Computed values

Compound & Space group & Theory & Remark & Result & experimental value \\
\hline
diindium trioxide & R3m & HSE06@PBE & - & calculated band gap 1.78 eV & In2O3 (Ia-3): optical gap = 3.75 eV (direct, undoped) \\
ZrSiC$_2$ & P3m1 & DFT (r2SCAN) & without LO-TO splitting & ω$_{max}$(Γ) 823 cm^-1 & - \\